| Compound | Case | Theory | Remark | Surface segregation energy from a substitutional site in bulk CoSi to the TiN fracture surface (negative if favorable) [eV] |
|---|---|---|---|---|
| Al-for-Co substitution at the CSL interface of B20 CoSi(001) and TiN(111) (N-terminated) | one solute per 1.15 nm² of interface, lattice-matched at 6:15 surface cells with a 0° twist, mismatch strain of 1.5% and -2.4% taken up by TiN | r²SCAN | not checked against measurements; an idealized interface, with no sites tried inside the TiN; r2SCAN probably overstates its magnetism; may not be fully relaxed; the host has moments that may be an artifact; the interface was relaxed in a higher electronic state | -2.98 |